Simulation summary

r²SCAN predicts that rhombohedral ZnIrF6 in #148 has a shear modulus of 24 GPa and a Young's modulus of 60 GPa.
r²SCAN gives hexagonal dicobalt germanide in #194 a volume of 11.5 Å³ per atom.
r²SCAN predicts that triclinic TiV5 in #2 has a density of 5.99 g/cm³, an energy above competing phases of 38 meV/atom, a cohesive energy of 4.64 eV/atom and a states at Fermi level of 1.01 per eV per atom.
HSE predicts that orthorhombic strontium hexafluorozirconate in #67 has a calculated least direct gap of 8.72 eV and a calculated band gap with spin-orbit coupling of 8.72 eV.
r²SCAN predicts that Hf2Ta2C3 in C2/m has a density of 13.48 g/cm³, an energy above competing phases of 39 meV/atom, a cohesive energy of 8.24 eV/atom and a states at Fermi level of 0.28 per eV per atom.
r²SCAN predicts that tetragonal ThHg2Sn in #123 has a shear modulus of 31 GPa and a Young's modulus of 82 GPa.
r²SCAN predicts that Mn2Fe3 in C2/c has a volume of 13.3 Å³ per atom.
r²SCAN predicts that Ti4ZnN2 in Cmcm has a density of 5.51 g/cm³, an energy above competing phases of 16 meV/atom, a cohesive energy of 5.54 eV/atom and a states at Fermi level of 0.34 per eV per atom.